Computed values

At the level of a mean-field microkinetic model on optB88-vdW//rev-vdW-DF2 (worse than guessing on published processes), NiAl growth by thermal ALD on the aluminum-terminated (100) surface of NiAl with Ni(C3H5)(C5H5) as the first precursor and AlH(CH$_3$)$_2$ as the second (doses: 10 Pa for 2 s then 100 Pa for 10 s, with 5 s purges) (remark: this model missed its lab check; growth from the precursor alone may be false; the precursor already loosens a ligand as it lands; the model has no sink for the precursor's carbon, so any that stays limits growth; saturation is unsure, as dense layers rebuild the surface; the cycles deposit an excess of the co-reactant's metal, off the film's composition, with solid C favoured; the amount may depend on the film's assumed reach; the co-reactant alone keeps depositing its own metal) shows a net Al growth per cycle (300 °C) of 64000 atoms/nm² and a net Ni growth per cycle (300 °C) of 5.8 atoms/nm².

At the level of a mean-field microkinetic model on optB88-vdW//rev-vdW-DF2 (worse than guessing on published processes), thermal ALD of Ni$_2$Al$_3$ on Al-terminated Ni$_2$Al$_3$(10$\bar{1}$1) using Ni(iPr-dad)2 followed by Al(CH$_3$)$_3$ (doses: 10 Pa for 2 s then 100 Pa for 10 s, with 5 s purges, iPr-dad: 1,4-diisopropyl-1,4-diazabutadiene) (remark: this model missed its lab check; the precursor already loosens a ligand as it lands; the model has no sink for the precursor's carbon, so any that stays limits growth; saturation is unsure, as dense layers rebuild the surface; no growth of Ni2Al3, with solid AlN favoured; that may be false, as this functional puts deposition too far uphill) shows a net Al growth per cycle (100 °C) of 0.00 atoms/nm² and a net Ni growth per cycle (100 °C) of 0.00 atoms/nm².

According to a mean-field microkinetic model on optB88-vdW//rev-vdW-DF2 (worse than guessing on published processes), thermal ALD of CuAl2 on Al/Cu-terminated θ-CuAl2(101) from Cu(P(CH3)3)(acac), then AlH3(N(CH3)3) (doses: 10 Pa for 2 s then 100 Pa for 10 s, with 5 s purges, acac: acetylacetonate) (remark: this model missed its lab check; growth from the precursor alone may be false; the precursor already loosens a ligand as it lands; the model has no sink for the precursor's carbon, so any that stays limits growth; saturation is unsure, as dense layers rebuild the surface; the cycles deposit an excess of the co-reactant's metal, off the film's composition, with solid Al2O3 favoured; the co-reactant alone keeps depositing its own metal) has a net Al growth per cycle (400 °C) of 1.1e+06 atoms/nm² and a net Cu growth per cycle (400 °C) of 0.64 atoms/nm².